HSE06 hybrid DFT run on F on O's site in amorphous InGaZnO4 of low density (5.53 g/cm³), at an O site originally bonded to Ga at 1.87 Å, In at 2.11 Å, In at 2.24 Å, In at 2.42 Å (remark: a learned potential made the glass; not checked against measurements; one site in one model; includes a lasting rearrangement of the glass) finished: Fermi level, counted upwards from the conduction band minimum, at which the ion takes two electrons and parts into a neutral O vacancy and a distant ion (charge +1) = 0.50 eV